{"compound": "the 180° domain wall on (100) in tetragonal PbTi0.750Zr0.250O3", "system": "one random arrangement of 180 sites", "method": "LDA on r²SCAN+rVV10 geometries", "remark": "not checked against measurements; may not be converged with the cell's length", "average domain wall migration barrier per unit area for a one-step advance of a flat wall [mJ/m²]": 68}
{"compound": "the 180° domain wall on (010) in polar orthorhombic (Pca21) Hf0.929Y0.036Nb0.036O2", "system": "with the tetragonal pattern reversed and the polar layers in register, which is locally Pbca, one random arrangement of 168 sites", "method": "LDA on r²SCAN+rVV10 geometries", "remark": "not checked against measurements; its three steps pass no Nb", "mean barrier for the wall to move one step, held flat (with oxygen crossing the cation plane) [mJ/m²]": 296}
{"compound": "t-PbTi0.500Hf0.500O3, 180° domain wall, (100) wall plane", "system": "one random 180-site configuration", "method": "HSE06 on r²SCAN+rVV10 geometries", "remark": "not checked against measurements; may not be converged with the cell's length", "average domain wall migration barrier per unit area for a one-step advance of a flat wall [mJ/m²]": 20}
{"compound": "the 180° domain wall on (10-10) in wurtzite Al0.833Mg0.083Zr0.083N", "system": "the zigzag inversion boundary IDB*, one random arrangement of 216 sites", "method": "r²SCAN+rVV10", "remark": "not checked against measurements; the path didn't fully converge", "average domain wall migration barrier per unit area for a one-step advance of a flat wall [mJ/m²]": 354}
{"compound": "w-Al0.583In0.417N with a 180° domain wall on (10-10)", "system": "zigzag inversion domain boundary (IDB*), single random configuration of 216 sites", "method": "PBEsol on r²SCAN+rVV10 geometries", "remark": "not checked against measurements; the path didn't fully converge", "average domain wall migration barrier per unit area for a one-step advance of a flat wall [mJ/m²]": 491}
{"compound": "the 180° domain wall on (10-10) in wurtzite Al0.417In0.583N", "system": "the zigzag inversion boundary IDB*, one random arrangement of 216 sites", "method": "HSE06 on r²SCAN+rVV10 geometries", "remark": "not checked against measurements; the path didn't fully converge", "average domain wall migration barrier per unit area for a one-step advance of a flat wall [mJ/m²]": 512}
{"compound": "w-Al0.750Y0.250N with a 180° domain wall on (11-20)", "system": "{11-20} inversion domain boundary, 240 sites, one random draw of the alloy disorder", "method": "HSE06 on r²SCAN+rVV10 geometries", "remark": "not checked against measurements; the path didn't fully converge", "average domain wall migration barrier per unit area for a one-step advance of a flat wall [mJ/m²]": 178}
{"compound": "the 180° domain wall on (11-20) in wurtzite Al0.833Lu0.167N", "system": "the armchair inversion boundary, one random arrangement of 240 sites", "method": "LDA on r²SCAN+rVV10 geometries", "remark": "not checked against measurements; the path didn't fully converge", "average domain wall migration barrier per unit area for a one-step advance of a flat wall [mJ/m²]": 240}